{"formula": "VPt2Se6 (vanadium platinum selenide)", "sg": "C2/m", "xc": "PBE+D3(BJ)", "formation energy [eV per atom]": -0.41}
{"formula": "ZrAlB4 (zirconium aluminum boride)", "sg": "Pmmm", "case": "Hf_Zr center, under +1% of biaxial strain in the (001) plane ({10-10} on the underlying hexagonal axes), 1 in 4", "xc": "PBEsol", "density of states within about 0.4 eV of the Fermi level [states/eV per atom]": 0.177}